Simulation summary

Q: What does r2SCAN+rVV10 give for Be substituting for Ge in orthorhombic germanium(II) selenide?
A: The shortest Be–Se separation, defect charge 0 is 2.12 Å and the magnitude of the Be displacement from its lattice site for defect charge 0 is 1.00 Å.